DFT results

When cubic Ba$_2$ZnSeO$_6$ (space group No. 225) is calculated with HSE06, the CBM effective mass is 0.22 m0. We ran PET-MAD-S 1.6 (machine-learned potential) on rhombohedral ScZrN$_2$ (scandium zirconium nitride) (space group No. 166) and found that its E$_f$ is -2.14 eV atom⁻¹. When monoclinic NaTaOCl$_4$ (space group No. 5) ((100)-plane biaxial strain: -2.4%) is calculated with HSE06+D3(BJ), the computed E$_{gap}$ is 4.01 eV. When Sc3MgO (space group Pm-3m) is calculated with r2SCAN+rVV10, the cell volume per atom is 17.8 Å³ per atom. We ran GGA-PBEsol on orthorhombic Rb-Au-Bi compound Rb$_2$AuBi (space group No. 63) and found that its B$_0$ is 14 GPa. We ran GGA-PBEsol on monoclinic Sc$_4$InGaN$_6$ (scandium indium gallium nitride) (space group No. 10) and found that its cell volume per atom is 11.1 Å³ per atom. We ran HSEsol on hexagonal Mo-Ru-Ni compound Mo$_3$Ru$_2$Ni (space group No. 187) and found that its computed E$_{gap}$ is 0.00 eV. We ran BEEF-vdW on orthorhombic NbSi$_2$C$_3$ (space group No. 44) and found that its cell volume per atom is 11.7 Å³ per atom. We ran PBEsol+DMFT on tetragonal LaCo$_2$In$_2$B (lanthanum cobalt indium boride) (space group No. 123) and found that its largest lasting magnetic moment of any d shell in the paramagnetic regime is 0.418 Bohr magnetons, its maximum equal-time d-shell moment is 1.460 Bohr magnetons and its mass enhancement factor is 1.614. When orthorhombic SnGe$_2$ (tin germanide) (space group No. 44) is calculated with HSE06, the E$_f$ is 0.04 eV atom⁻¹. When cubic Ca-La-Ag-Ga compound CaLaAgGa (space group No. 216) is calculated with r²SCAN, the density ρ is 5.670 g/cm^3, the average distance from each atom to its closest neighbor is 3.237 angstrom, the unit-cell parameter a is 7.475 angstrom and the average nearest-neighbor distance at the 8-coordinate Ag site is 3.237 angstrom. We ran HSE06 on tetragonal W-Mo-Pt compound WMoPt$_4$ (space group No. 123) (+1.6% uniaxial strain parallel to [001]) (remark: without LO-TO splitting) and found that its highest-frequency Γ mode without LO–TO splitting is 240 cm-1.